Q: What does B3LYP-D4/C-PCM with no outer waters give for [Sr(C10H12N2O8)(H2O)3]²⁻(aq) (tricapped trigonal prismatic, singlet, ligand bound by 2 amine N and 4 carboxyl O; ligand, in any protonation state: ethylenediaminetetraacetate)?
A: The O-H bond length of the most positive H is 0.969 Å, the zero-point energy is 803.6 kJ/mol and the coordination number of Sr is 9.

Task: estimate the HSE06 on r²SCAN geometries result for a Zn atom (bonded to 5 O; to 4 O without the defect; 2.66 Å from the defect) at interstitial H (charge -1; as a hydroxyl; nearest metals Zn at 2.3 Å, Zn at 2.7 Å, Zn at 2.7 Å, Ga at 2.8 Å and In at 2.8 Å) in non-crystalline In–Ga–Zn oxide with [In]:[Ga]:[Zn] = 1:1:4 (remark: such values missed their lab check; a learned potential made the glass; metals trap two of the electrons, and in HSE06 such forms are almost never as stable as charge +1; includes a lasting rearrangement of the glass; the sign means little, as η is near 1).
Answer: quadrupole coupling C_Q of ⁶⁷Zn -9.9 MHz

Q: What does ωB97X-D3(BJ) give for the transition state of the gas-phase protolysis Co(EtCp)2 + HI → Co(EtCp)I + EtCpH (doublet path, step 2 of 2; EtCpH: 1-ethylcyclopentadiene)?
A: The Co-C distance (bond that the reaction breaks) is 2.02 Å, the Co-C Mayer bond order (bond that the reaction breaks) is 1.99, the H-I distance (bond that the reaction breaks) is 2.68 Å, the H-I Mayer bond order (bond that the reaction breaks) is 0.08, the Co-I distance (bond that the reaction forms) is 3.80 Å and the Co-I Mayer bond order (bond that the reaction forms) is 0.16.

Q: What does optB88-vdW//rev-vdW-DF2 give for SiHCl2* on Si-terminated PtSi(011) (b < a < c) at a preadsorbed Pt coverage of 17.7 nm⁻² (slab area 1.58 × 10⁻¹⁴ cm² per cell) (remark: the same calculation in rev-vdW-DF2 missed its lab check on clean surfaces; an adsorbed state may be short-lived)?
A: The formation energy (against HCl(g), SiH4(g) and H2(g)) is -3.17 eV and the change in adsorption energy from the clean surface (positive if weaker) is -0.45 eV.

Task: estimate the DFT (r2SCAN) result for a free-standing 1.15 nm diameter [100] nanowire of osmium monosilicide (space group Pm-3m, #221) (24 atoms per unit cell, composition Os12Si12) (remark: this method missed its lab check on elements' work functions; magnetic here, unlike the bulk, perhaps spuriously).
Answer: work function 4.84 eV

Q: What does harmonic transition-state theory on RPBE//rev-vdW-DF2 give for the reaction Ir(acac)(CO)2* → Ir(acac)(CO)* + CO* on Ir(211) precovered with 1.6 acac per nm² (1.82 nm² cell, acac: acetylacetonate) (remark: the layer has a lower arrangement that the search missed; the layer rearranges into a higher form than its reference, and a lower one may exist; the search may have missed a lower arrangement of the layer; may be too fast, as any rise to the separated fragments isn't counted)?
A: The log10 of the reaction probability per collision from the gas (300 °C, if the layer doesn't block it) is -1.4.

Task: estimate the transition-state theory with Eckart tunneling on PW6B95-D3(BJ)//ωB97X-D3(BJ) result for the formation of In(CH2)(CH3)2 and OH from In(CH3)3 and a free O atom via gas-phase abstraction (remark: in ωB97M-V at 300 °C it's limited by collisions, so only an upper bound; overstated, as the saddle lies below the reactants; the pair may be trapped as a complex).
Answer: log10 of the rate constant in cm³ molecule⁻¹ s⁻¹ (100 °C, high-pressure limit) -9.2, log10 of the rate constant in cm³ molecule⁻¹ s⁻¹ (200 °C, high-pressure limit) -9.2, log10 of the rate constant in cm³ molecule⁻¹ s⁻¹ (300 °C, high-pressure limit) -9.1 and log10 of the rate constant in cm³ molecule⁻¹ s⁻¹ (400 °C, high-pressure limit) -9.1

Q: What does DFT (r2SCAN) give for the 18 non-hydroxyl O atoms (those within 4 Å of the defect) at an O vacancy holding two H (charge +2; as one H on metal and a hydroxyl; the missing O was bonded to 4 In; nearest metals In at 2.1 Å, In at 2.2 Å, In at 2.5 Å, In at 2.6 Å and Ga at 3.6 Å) in In-Ga-O in the amorphous phase (In:Ga at. ratio 2:1) (remark: not checked against measurements; a learned potential made the glass; without the cell's charged background, about 0.2 eV higher per unit of positive charge)?
A: The mean initial-state O 1s binding-energy shift (relative to the same atoms without the defect) is 0.16 eV.

Task: estimate the PBE0-D3(BJ)/SMD//B3LYP-D4 result for the rupture of the Zr–O linkage of Zr(OSiH3)2(OH)–OSiH3 (a molecular model of zirconium silicate) on reaction with H3PO4 in water (microsolvated by 3 extra waters, 1 mol/L etchant, metal binds the entering ligand first) (remark: this method missed its lab check; the metal has fewer neighbors than in many solids, so may react far more easily than its film; the metal may hold too few waters; ωB97M-V's barriers on metals are below measured ones; forms with a further bridge, which can be much lower, were left out).
Answer: Gibbs energy barrier at 25 °C (largest rise from the reactants or any minimum reached first) 59.3 kJ/mol and log10 of the Eyring rate per bond in s⁻¹ (25 °C, 1 mol/L of etchant) 2.4

Q: What does r²SCAN+rVV10 on r²SCAN geometries give for an extra Ti atom in amorphous HfO2 (mean over cells' lowest sites) (remark: not checked against measurements; a learned potential made the glass)?
A: The transition level above valence band (+4/+3) is 2.77 eV.

Q: What does ωB97M-V//r²SCAN+rVV10 give for the reaction O-BCl2* + H2O → O-BCl(OH)* + HCl (co-reactant's ligand exchange; following O-H* + BCl3 → O-BCl2* + HCl; the grafted B is bonded to one O and one OH of the surface) on a-InGaZnO4 surface, OH coverage 6.9 nm⁻² (slab model with a 1.16 nm² lateral cell) (remark: not checked against measurements; one patch of a glass that a learned potential made; the starting surface has a lower form)?
A: The reaction energy (from the separated reactants to the separated products, at the best site found) is -0.31 eV.

Task: estimate the DFT (r2SCAN) result for the recoil ejection of F from the surface of rearranged form of fluorinated wurtzite ZnO(10-10), with F (F knocked outward at 0° to the surface normal, no atom higher, 2 F-Zn bonds to the substrate, 1.34 nm² supercell at 0 K).
Answer: mean length of its F-Zn bonds to the surface (before the kick) 1.94 Å, Bader charge of the kicked F (before the kick) -0.74 e and mean Bader charge of the Zn bonded to it (before the kick) 1.42 e

Q: What does r²SCAN+rVV10 give for the reaction N-H* + VO(OiPr)3 → N-VO(OiPr)2* + iPrOH (first ligand exchange) on β-phase Si3N4(0001) with surface group densities of 6.0 nm⁻² (NH2) and 6.0 nm⁻² (NH) (slab model with a 1.50 nm² lateral cell) (remark: this method missed its lab check on barriers)?
A: The activation barrier (from the adsorbed state) is 1.05 eV, the transition-state energy (relative to the separated reactants) is 0.15 eV, the reverse barrier (from the adsorbed products) is 0.71 eV and the overall barrier (largest rise from any state to a later one, desorption included) is 1.05 eV.

Task: estimate the rev-vdW-DF2 result for the step Ru(acac)2(CO)2* → Ru(CH3C(O)CHC(CH2)O)(acac)(CO)2* + H* on the (0001) face of ruthenium precovered by 7.5 O atoms per nm² (1.59 nm² cell, acac: acetylacetonate) (remark: this method missed its lab check on clean surfaces' barriers).
Answer: activation barrier from the adsorbed reactant 0.12 eV and energy of the transition state less that on the clean surface, both relative to the gas 1.00 eV

Task: estimate the r²SCAN+rVV10 result for H-terminated 4H-SiC(000-1) (one H per top C) with 9.2 H per nm² replaced by I (periodic surface cell, 0.98 nm² in area) (remark: from a provisional projection; on the hexagonally stacked one of this polytype's two terraces; this coverage is unstable against its neighbours, or a lower structure was missed).
Answer: mean ICOHP of the intact back bonds to Si before the modification (surface C bonded to 1 I of the added atoms) -7.27 eV and mean ICOHP of the intact back bonds to Si after the modification (surface C bonded to 1 I of the added atoms) -7.31 eV

Q: What does HSE06 ΔSCF on r²SCAN geometries give for a Zn atom (neighbours O at 1.88, 1.91, 2.03 and 2.17 Å; nearest metal In at 3.05 Å; 3.6 Å from the defect) at an O vacancy (charge +2; the missing O was bonded to 3 In; nearest metals In at 2.1 Å, In at 2.5 Å, In at 2.8 Å, Zn at 3.0 Å and Zn at 3.3 Å) in In-Zn-O in the amorphous phase (In:Zn at. ratio 2:1) (remark: not checked against measurements; a learned potential made the glass; includes a lasting rearrangement of the glass; without the cell's charged background, about 0.2 eV higher per unit of positive charge)?
A: The core-level Zn 2p binding-energy shift (relative to its element's mean in the defect-free film) is 0.09 eV.